the neutral complex [Cu(C2O4)(H2O)4] in water (octahedral, doublet, ligand bound by 2 carboxyl O; ligand, in any protonation state: oxalate) was studied in B3LYP-D4/C-PCM with no outer waters, where its shortest bond length from Cu to the ligand's carboxyl O equals 1.967 Å, its longest bond length from Cu to the ligand's carboxyl O equals 1.972 Å, its shortest bond length from Cu to water equals 2.042 Å and its longest bond length from Cu to water equals 2.399 Å.